DFT results

KSb2(PO4)(SO4)2(001) surface (space group P-1), terminated by O over S, 2 O, O and K
functional: r²SCAN
γ_surf: 0.35 J/m2

Ba3Y2O6 (space group I4/mmm), (101) surface, ending in O over Y
functional: r²SCAN
γ_surf: 0.66 J/m2

Ba7Nb(BO3)6(10-10) surface (space group R-3), terminated by 2 O over BaB2O
functional: r²SCAN
γ_surf: 0.83 J/m2

HfGeS(100) surface (space group P4/nmm), terminated by HfGeS over HfGeS
functional: r²SCAN
γ_surf: 1.22 J/m2